Computed values

Ba1 P1 Sb1 [Cmmm], at 4.5 GPa by r²SCAN (remark: doubtful) => DOS near EF (about ±0.2 eV) 0.254 states/eV per atom
Nb1 Pt3 [Pm-3m] by HSE => DOS near EF (about ±0.2 eV) 1.078 states/eV per atom, Fermi-surface average of vF 3.127 10⁵ m/s, G_VRH 65.51 GPa, Young's modulus (Voigt–Reuss–Hill average) 182.1 GPa, C11 368.8 GPa, C12 230.2 GPa
Ag1 Co1 Ga1 Zn1 [F-43m] by PBEsol+SOC => DOS near EF (about ±0.2 eV) 0.642 states/eV per atom, max. atomic spin moment ms 0.608 μ_B, highest atom-resolved orbital moment mL in absolute value 0.063 μ_B
ZnLaPtAu [R3m], on the lattice of MgLaPtAu by r²SCAN => DOS near EF (about ±0.2 eV) 0.453 states/eV per atom, Fermi-surface average of vF 6.109 10⁵ m/s, isotropically averaged Drude plasma energy 4.850 eV, free-carrier plasma energy in the ab plane 5.384 eV, Drude plasma energy ħω_p along the c axis 3.550 eV, orientationally averaged ρλ figure of merit 15.00 10⁻¹⁶ Ω m²